First-principles data

## gas-phase dissociative electron attachment e⁻ + Hguan → CH3CHNC(N(CH3)2)NHCH(CH3)2 + CH3⁻, parent molecule: N,N'-diisopropyl-N'',N''-dimethylguanidine
ωB97M-V//ωB97X-D3(BJ) results
remark: not checked against measurements
0 K thermochemical limit for the reaction: 3.19 eV

## gas-phase ion-pair formation e⁻ + Rh(allyl)(CO)3 → Rh(CO)3⁻ + allyl⁺ + e⁻
PBE0-D3(BJ)//ωB97X-D3(BJ) results
remark: not checked against measurements
0 K thermochemical limit for the reaction: 8.08 eV

## dissociative ionization of gas-phase IrFCl3 by electron impact to give IrCl3⁺ + F + 2e⁻
ωB97M-V//ωB97X-D3(BJ) results
remark: not checked against measurements; a ground state's spin is unsure
0 K thermochemical limit for the reaction: 12.63 eV

## the gas-phase dissociative electron attachment e⁻ + YCl2(NHMe) → YCl(NHMe)⁻ + Cl
r²SCAN-D4//ωB97X-D3(BJ) results
remark: not checked against measurements
0 K thermochemical limit for the reaction: 4.53 eV

## the gas-phase dissociative electron attachment e⁻ + AlMe(O2CH) → Al(O2CH) + CH3⁻
PBE0-D3(BJ)//ωB97X-D3(BJ) results
remark: not checked against measurements
0 K thermochemical limit for the reaction: 2.03 eV

## gas-phase dissociative ionization e⁻ + GeH3(OMe) → GeH2(OMe)⁺ + H + 2 e⁻
B2GP-PLYP-D3(BJ)//ωB97X-D3(BJ) results
remark: not checked against measurements
0 K thermochemical limit for the reaction: 10.65 eV

## the gas-phase ion-pair formation e⁻ + GaMeI2 → GaMeI⁺ + I⁻ + e⁻
PBE0-D3(BJ)//ωB97X-D3(BJ) results
remark: not checked against measurements
0 K thermochemical limit for the reaction: 6.84 eV

## gas-phase ion-pair formation e⁻ + Sc(OMe) → Sc⁺ + OCH3⁻ + e⁻
B2GP-PLYP-D3(BJ)//ωB97X-D3(BJ) results
remark: not checked against measurements; spin-contaminated
0 K thermochemical limit for the reaction: 9.49 eV

## loss of Cl⁻ from MoF4Cl on gas-phase electron attachment to leave neutral MoF4
CCSD(T)//ωB97X-D3(BJ) results
remark: not checked against measurements; some of this molecule's thresholds have a large triples correction
0 K thermochemical limit for the reaction: -0.88 eV

## gas-phase electron-impact dissociative ionization AlH(PH3) + e⁻ → PH3⁺ + AlH + 2e⁻
B2GP-PLYP-D3(BJ)//ωB97X-D3(BJ) results
remark: not checked against measurements
0 K thermochemical limit for the reaction: 9.93 eV

## gas-phase dissociative ionization e⁻ + ZnMe2(PH3) → ZnMe2 + PH3⁺ + 2 e⁻
ωB97M-V//ωB97X-D3(BJ) results
remark: not checked against measurements
0 K thermochemical limit for the reaction: 9.89 eV

## gas-phase dissociative electron attachment e⁻ + Ru(C2Me2)(CO)4 → Ru(C2Me2)(CO)3⁻ + CO, C2Me2: 2-butyne
ωB97M-V//ωB97X-D3(BJ) results
remark: not checked against measurements
0 K thermochemical limit for the reaction: -0.27 eV

## ion-pair production in the gas phase (e + Ru(CO)4(PH3) → CO⁺ + Ru(CO)3(PH3)⁻ + e)
ωB97M-V//ωB97X-D3(BJ) results
remark: not checked against measurements
0 K thermochemical limit for the reaction: 14.21 eV

## dissociative ionization of gaseous CHFBrI into CHBrI + F⁺ + 2 e⁻ by electron impact
PBE0-D3(BJ)//ωB97X-D3(BJ) results
0 K thermochemical limit for the reaction: 21.83 eV

## the gas-phase dissociative ionization e⁻ + InMe3(SMe2) → InMe2(SMe2) + CH3⁺ + 2 e⁻
ωB97M-V//ωB97X-D3(BJ) results
remark: not checked against measurements
0 K thermochemical limit for the reaction: 12.57 eV

## dissociative ionization of gas-phase ZrCl3(O2CH) by electron impact to give ZrCl2(O2CH)⁺ + Cl + 2e⁻
PBE0-D3(BJ)//ωB97X-D3(BJ) results
remark: not checked against measurements
0 K thermochemical limit for the reaction: 11.67 eV

## ion-pair production in the gas phase (e + TaCl5(OH2) → H2O⁺ + TaCl5⁻ + e)
ωB97M-V//ωB97X-D3(BJ) results
remark: not checked against measurements
0 K thermochemical limit for the reaction: 10.49 eV

## gas-phase dissociative ionization e⁻ + GeMe3F → GeMe2F + CH3⁺ + 2 e⁻
PBE0-D3(BJ)//ωB97X-D3(BJ) results
remark: not checked against measurements
0 K thermochemical limit for the reaction: 13.37 eV

## gas-phase dissociative ionization e⁻ + InMe2(PH3) → InMe(PH3)⁺ + CH3 + 2 e⁻
ωB97M-V//ωB97X-D3(BJ) results
remark: not checked against measurements
0 K thermochemical limit for the reaction: 8.05 eV

## the gas-phase dissociative electron attachment e⁻ + RuFCl → RuCl⁻ + F
PBE0-D3(BJ)//ωB97X-D3(BJ) results
remark: not checked against measurements
0 K thermochemical limit for the reaction: 3.48 eV

## dissociative ionization of gaseous CBr2I2 into CBrI2 + Br⁺ + 2 e⁻ by electron impact
CCSD(T)//ωB97X-D3(BJ) results
0 K thermochemical limit for the reaction: 13.86 eV

## gas-phase electron-impact dissociative ionization NbF5(AsH3) + e⁻ → AsH3⁺ + NbF5 + 2e⁻
r²SCAN-D4//ωB97X-D3(BJ) results
remark: not checked against measurements
0 K thermochemical limit for the reaction: 10.06 eV

## gas-phase dissociative electron attachment e⁻ + InMe(NH2)2 → InMe(NH2)⁻ + NH2
ωB97M-V//ωB97X-D3(BJ) results
remark: not checked against measurements; a structure keeps a stray imaginary mode
0 K thermochemical limit for the reaction: 1.69 eV

## gas-phase dissociative electron attachment e⁻ + GeHMe2Cl → GeMe2Cl + H⁻
ωB97M-V//ωB97X-D3(BJ) results
remark: not checked against measurements
0 K thermochemical limit for the reaction: 2.75 eV

## loss of Cl⁻ from AsClBr on gas-phase electron attachment to leave neutral AsBr
PBE0-D3(BJ)//ωB97X-D3(BJ) results
remark: not checked against measurements
0 K thermochemical limit for the reaction: -0.34 eV

## neutral loss of NH2 on electron ionization of gaseous GeCl2(NH2)2 (products: GeCl2(NH2)⁺ + NH2 + 2 e⁻)
r²SCAN-D4//ωB97X-D3(BJ) results
remark: not checked against measurements
0 K thermochemical limit for the reaction: 11.14 eV

## gas-phase dissociative electron attachment e⁻ + tBuF → CH3CF(CH2)CH3⁻ (as loosely held pieces) + H, parent molecule: tert-butyl fluoride
ωB97M-V//ωB97X-D3(BJ) results
remark: not checked against measurements
0 K thermochemical limit for the reaction: 2.53 eV

## gas-phase dissociative electron attachment e⁻ + MePO3H2 → CH2P(O)(OH)2⁻ + H, parent molecule: methylphosphonic acid
ωB97M-V//ωB97X-D3(BJ) results
remark: not checked against measurements
0 K thermochemical limit for the reaction: 2.54 eV

## gas-phase ion-pair formation e⁻ + InMeCl2 → InMeCl⁺ + Cl⁻ + e⁻
ωB97M-V//ωB97X-D3(BJ) results
remark: not checked against measurements
0 K thermochemical limit for the reaction: 7.30 eV

## the gas-phase dissociative ionization e⁻ + Mo(NtBu)H → Mo(NtBu)⁺ + H + 2 e⁻
CCSD(T)//ωB97X-D3(BJ) results
remark: not checked against measurements; some of this molecule's thresholds have a large triples correction
0 K thermochemical limit for the reaction: 8.94 eV

## the gas-phase dissociative ionization e⁻ + GeMe3(NC4H8) → GeMe2(NC4H8) + CH3⁺ + 2 e⁻, ligand: pyrrolidino
PBE0-D3(BJ)//ωB97X-D3(BJ) results
remark: not checked against measurements
0 K thermochemical limit for the reaction: 13.18 eV

## the gas-phase dissociative electron attachment e⁻ + SiF3(OEt) → SiF2(OEt) + F⁻
CCSD(T)//ωB97X-D3(BJ) results
remark: not checked against measurements
0 K thermochemical limit for the reaction: 3.76 eV